Task: estimate the r2SCAN meta-GGA result for Y$_{3}$SbO$_{7}$ (space group P-1, no. 2) (at 300 K).
Answer: lattice thermal conductivity (k$_{L}$) 4.4 W m-1 K-1, κ$_{lat}$ without phonon-isotope scattering 4.4 W m-1 K-1, lattice contribution to the thermal conductivity with 100 nm grains 2.9 W m-1 K-1, thermal diffusivity due to phonons 1.8 mm²/s, heat capacity at constant volume (C$_{v}$) 2.43 MJ/(m³ K) and anharmonic phonon linewidth as a percentage of phonon frequency (weighted by heat capacity) 2.5

Q: What does r²SCAN+rVV10 give for RbGd$_{2}$CuSe$_{4}$ (space group Cmcm, no. 63) (at 300 K)?
A: The κ$_{L}$,a is 3.3 W m-1 K-1, the κ$_{L}$,b is 1.7 W m-1 K-1 and the phonon thermal conductivity parallel to c is 1.8 W m-1 K-1.